Calculated properties

## Tl$_{4}$PoSe$_{4}$ [#12]
r²SCAN+rVV10 results
hole mass (at 2° from [10−1]): 0.29 m_e
hole mass (along b): 0.31 m_e
hole mass (at 15° from [101]): 0.58 m_e

## PbS$_{2}$ [#140]
r²SCAN results
hole mass (in the ab plane): 0.25 m_e
hole mass (along c): 0.16 m_e